Computed values

| formula | symmetry | case | functional | remark | result | expt. |
|---|---|---|---|---|---|---|
| HfZrRuPtSb<sub>2</sub>(001) | Pmm2, orthorhombic | - | r2SCAN | may be polar | surface energy 1.77 J/m2 | - |
| LiCaZn<sub>12</sub> | Fm-3c, cubic | - | LDA | - | bulk modulus 94 GPa | - |
| Zr<sub>3</sub>Pb | Pm-3m, cubic | - | r2SCAN+rVV10 | - | volume 22.6 Å³/atom | - |
| Cu<sub>2</sub>BeSiS<sub>4</sub> | I-42m, tetragonal | - | r2SCAN | - | lattice thermal conductivity in its best direction at 300 K by the Boltzmann equation in r2SCAN 10.45 W/(m K); rise in the lattice thermal conductivity in r2SCAN at 300 K with one isotope of each element 1.0 % | - |
| Cs<sub>4</sub>BiFeO<sub>6</sub> | Amm2, orthorhombic | - | r2SCAN+U | - | largest atomic moment 3.69 μB; magnetisation 0.00 T; lead of parallel spins over the best other order -6 meV per magnetic atom | - |
| TaVMn<sub>2</sub>(111) | Fm-3m, cubic | no spin | r2SCAN | - | surface energy 3.75 J/m2 | - |
| YCu<sub>2</sub>Zn | P6<sub>3</sub>/mmc, hexagonal | - | r2SCAN | - | formation energy -0.28 eV/atom | - |
| BaIr2Be2 | I4/mmm | - | PBEsol | - | net magnetic moment 0.00 μB/atom | - |
| Be<sub>4</sub>TeSe<sub>3</sub> | I-42m, tetragonal | - | r2SCAN+rVV10 | - | calculated band gap 2.69 eV | - |
| Cd<sub>2</sub>SnSiAs<sub>4</sub> | I-4, tetragonal | - | r2SCAN+rVV10 | - | lattice thermal conductivity in its best direction at 300 K by the Boltzmann equation in r2SCAN 6.20 W/(m K) | - |
| YTa3O6 | P63/mcm | - | HSE06 | - | calculated least direct gap 2.24 eV; calculated band gap with spin-orbit coupling 2.07 eV | - |
| K<sub>2</sub>BaBeI<sub>4</sub>Br<sub>2</sub> | Cmc2<sub>1</sub>, orthorhombic | - | HSE06 | - | calculated least direct gap 5.13 eV; calculated band gap with spin-orbit coupling 4.91 eV | - |
| SiAs<sub>12</sub>O<sub>20</sub> | I-4, tetragonal | - | HSEsol | - | volume 17.6 Å³/atom | - |
| Ca<sub>2</sub>NiSbO<sub>6</sub> | P-1, triclinic | - | r2SCAN+U | - | density 5.20 g/cm³; energy above competing phases 44 meV/atom | - |
| Ti<sub>3</sub>GeO<sub>8</sub> | P-4m2, tetragonal | - | HSE06+D3 | - | calculated least direct gap 4.03 eV; density 4.36 g/cm³; energy above competing phases 37 meV/atom | - |
| AgIn(SeO<sub>4</sub>)<sub>2</sub> | C2/m, monoclinic | - | r2SCAN | - | calculated least direct gap 1.67 eV | - |
| Li3PbBi3ZnCl16 | P-4 | - | r2SCAN | - | change of the mean refractive index with pressure 14.15 10⁻³ per GPa; largest stress-optic coefficient 36.86 per TPa; largest acousto-optic figure of merit for longitudinal sound 12.34 10⁻¹⁵ s³/kg; largest Brillouin figure n⁷p²/ρv 294.4 10⁻⁹ m² s/kg | - |
| K<sub>5</sub>(O<sub>2</sub>)Br<sub>3</sub> | C2/m, monoclinic | - | HSE06 | - | calculated band gap 3.10 eV | - |
| AlB<sub>2</sub> (aluminum diboride) | Immm, orthorhombic | - | r2SCAN | - | formation energy 0.04 eV/atom | AlB2 (P6/mmm): formation enthalpy -16 kcal/mol, or -0.231 eV/atom (298 K) |
| GdCuO<sub>3</sub> | Pbcm, orthorhombic | - | HSE06, on the structure from r2SCAN, of the electrons alone, at long wavelengths | - | birefringence in HSE06 0.555; refractive index in HSE06 2.316 | - |
| Ca<sub>5</sub>Ti<sub>4</sub>O<sub>13</sub> | Cmc2<sub>1</sub>, orthorhombic | - | r2SCAN | - | electronic permittivity by r2SCAN 5.19 | - |
| GaZr<sub>4</sub>N<sub>3</sub> | P6<sub>3</sub>/mmc, hexagonal | - | r2SCAN | - | density 7.03 g/cm³; energy above competing phases 33 meV/atom; cohesive energy 6.61 eV/atom; states at Fermi level 0.24 per eV per atom | - |
| AlSiS | R-3m, rhombohedral | - | r2SCAN+D4 | - | shear modulus 26 GPa; Young's modulus 64 GPa | - |
| CsKPdC<sub>2</sub> | P3m1, trigonal | - | r2SCAN | - | shear modulus 12 GPa; Young's modulus 32 GPa | - |